PBEsol ΔSCF on r²SCAN+rVV10 geometries run on bare Pt(111) surface, surface Pt atom (bonded to 9 Pt, and to Cl of the adsorbate; level with the adsorbate-free surface's top heavy atom; one of 3 alike) beside reacted HCl (split into Cl (on Pt) and H (on Pt)), adsorption density 0.94 nm⁻² (remark: other products may be lower) finished: Pt 4f7/2 binding energy (referenced to the Fermi level, calibrated to one measured line) = 70.95 eV, Pt 4f7/2 chemical shift referenced to the substrate's own Pt 4f7/2 line = -0.11 eV